DFT results

r2SCANh gives BeAg2SnTe2S2 (C2) a theoretical band gap Eg of 1.42 eV.

PBEsol gives a neutral vacant lead site (VPb) (site 3 of 3) in MgPb3S4 (C2/m) (48 atoms per supercell) an average nearest-neighbor outward relaxation at the defect site of 0.101 Å and a maximum atomic displacement in the host lattice of 0.156 Å.

HSE12s predicts that a (100)-oriented surface of Ba6CaMg (I4/mmm) (film 9.5 angstroms in thickness) (remark: doubtful: it includes the strain energy of another functional's geometry) has a surface energy σ of 0.32 J m-2.

LDA predicts that a substitutional yttrium impurity at the lanthanum site (YLa) (12-fold site) in La5Cu2Bi (I4/mcm) (site fraction 1/20) (remark: doubtful: it includes the strain energy of another functional's geometry) has a substitution energy E_sub of -0.12 eV.